Task: estimate the r2SCAN+rVV10 result for the band of the Hf-Cl stretch of Cl bonded to Hf (mixed with the La-O stretch of O bonded to Hf and two La; one mode per cell) at the reacting site after the step HfCl4 → HfCl3* + Cl* on bare hexagonal La2O3(0001) (1.2 nm² cell) (remark: other bonds also changed, which the equation doesn't show; the product may have lower forms).
Answer: average bond length for the stretching mode 2.376 angstrom, Cartesian interatomic force constant along the bond 11.8 eV/Å² and assigned motion's contribution to the vibrational band 65 %

Q: What does DFT-PBEsol give for the band of the antisymmetric Si-C stretch of CH3 bonded to Si (mixed with the Al-O stretch of OH bonded to two Al; rock of CH3 bonded to Si; 2 modes per cell) at the reacting site before the step O-SiMe3* + AlMe3 → O-AlMe2* + SiMe4 (earlier: SiMe3(NMe2) binds at O-H and loses NMe2 as HNMe2) on hydroxylated α-Al2O3(0001) (15.3 bridging OH/nm²) (slab model with a cell area of 1.4 nm²)?
A: The average bond length for the stretching mode is 1.886 angstrom.

Task: estimate the r2SCAN+rVV10 result for the band of the Si-N stretch of NH2 bonded to Si (mixed with the antisymmetric Si-N stretch of NH bonded to two Si; 4 modes per cell) at the reacting site before the step N-H* + Hf(NMe2)4 → N-Hf(NMe2)3* + HNMe2 on (10-10)-oriented β-Si3N4 with 4.5 NH2 and 4.5 NH surface species per nm² (slab model with a cell area of 1.3 nm²).
Answer: average bond length for the stretching mode 1.729 angstrom, Cartesian interatomic force constant along the bond 19.7 eV/Å² and assigned motion's contribution to the vibrational band 73 %

Q: What does DFT-PBEsol give for the band of the O-H stretch of weakly hydrogen-bonded OH bonded to Hf and Si (one mode per cell) at the reacting site after the step O-HfCl3* + H → O-HfCl2* + HCl (earlier: HfCl4 binds at O-H and loses Cl as HCl) on (101)-oriented alpha-cristobalite SiO2 with 4.9 Q3 Si-OH surface sites per nm² (slab model with a cell area of 1.6 nm²) (remark: the product may have lower forms)?
A: The average bond length for the stretching mode is 0.992 angstrom.

Q: What does r2SCAN+rVV10 give for the band of the Si-O stretch of OH bonded to Si (mixed with the motion of the slab's own bonds; bend of OH bonded to Si; one mode per cell) at the reacting site after the step H2O(g) → OH* + H* (at the two atoms of one dimer (bare Si and bare Si)) on clean, 2×1-reconstructed (001) face of silicon (slab model with a cell area of 2.4 nm²) (remark: the product may have lower forms)?
A: The average bond length for the stretching mode is 1.656 angstrom, the Cartesian interatomic force constant along the bond is 24.7 eV/Å² and the assigned motion's contribution to the vibrational band is 59 %.

Task: estimate the DFT-PBEsol result for the band of the O-H stretch of OH bonded to three Hf (one mode per cell) at the reacting site before the step O-H* + O-HfCl3* → (O)2HfCl2* + HCl (earlier: HfCl4 binds at O-H and loses Cl as HCl; one surface proton had also moved) on hydroxylated m-HfO2(001) surface at a bridging OH coverage of 7.6 nm⁻² (slab model with a cell area of 1.1 nm²).
Answer: average bond length for the stretching mode 0.984 angstrom

Task: estimate the r2SCAN+rVV10 result for the band of the symmetric B-H stretch of BH2 bonded to two Ge (one mode per cell) at the reacting site after the step B2H6(g) → BH3* + BH3(g) (at the two atoms of one dimer (bare Ge and bare Ge)) on otherwise H-covered Ge(001)-2×1 (2.6 nm² cell) (remark: the product may have lower forms).
Answer: average bond length for the stretching mode 1.196 angstrom and Cartesian interatomic force constant along the bond 21.5 eV/Å²

Task: estimate the r2SCAN+rVV10 result for the band of the Si-O stretch of OH bonded to Si (the higher in wavenumber of 2 such; one mode per cell) at the reacting site after the step O-H* + Hf(NMe2)4 → O-Hf(NMe2)3* + HNMe2 on 4H-SiC(0001) slab with one OH adsorbed on every first-layer Si atom (slab model with a cell area of 1.0 nm²) (remark: an idealized termination; the product may have lower forms).
Answer: average bond length for the stretching mode 1.631 angstrom, Cartesian interatomic force constant along the bond 25.2 eV/Å² and assigned motion's contribution to the vibrational band 76 %